{"compound": "elementary step cyclo[C(C(CH)(CH₃))CHCHC(CH₃)CHCH]* + O* -> cyclo[C(C(CH)(CH₃))CHCHC(CH₂)CHCH]* + OH* on the Ru(10-11) surface", "method": "RPBE//rev-vdW-DF2", "remark": "not checked against measurements", "ΔE_rxn (species adsorbed separately) [eV]": 0.30}